DFT results

Calculations on AlFe6Y12 (Im-3) with r2SCAN yield a density of electronic states at εF of 0.84 per eV per atom. With r2SCAN + spin-orbit coupling, we obtain for BiAcRa2O6 (R-3) a hole-band spin splitting of 0.00 meV, an α (VB spin splitting) of 0.00 eV Å, a conduction-electron spin splitting of 0.00 meV and a k-linear conduction-band spin-splitting coefficient of 0.00 eV Å. With HSE06, we obtain for Gd4Ga2O9 (P21/c) a computed lowest direct bandgap of 5.23 eV. With r2SCAN+rVV10, we obtain for SnSrGe2S6 (C2/c) a first-neighbor distance r(Ge–S) of 2.16 Å, a first-neighbor distance r(Sn–S) of 2.82 Å and a first-neighbor distance r(Sr–S) of 2.83 Å. Calculations on LaZnAl (Imma) with r2SCAN yield a distance between nearest zinc atoms of 2.82 Å, a first-neighbor distance r(Zn–Al) of 2.84 Å and a first-neighbor distance r(La–Al) of 3.29 Å. Calculations on Heusler SnHgBa2 with r2SCAN yield a formation energy relative to the convex hull of 0.0 meV/atom, an atomization energy per atom of 2.70 eV per atom, a ρ_calc of 6.55 g/cm^3 and an E_form (SOC) of -0.762 eV per atom. With r2SCAN, we obtain for PtIr3Zr4 (Pm) a worst-axis ρ0λ of 19.6 ×10⁻¹⁶ Ω m². Calculations on Au4CuRb7O2 (Immm) with r2SCAN yield a formation energy relative to the convex hull of 1 meV/atom, an atomization energy per atom of 2.71 eV per atom, a ρ_calc of 5.73 g/cm^3 and an E_form (SOC) of -0.637 eV per atom.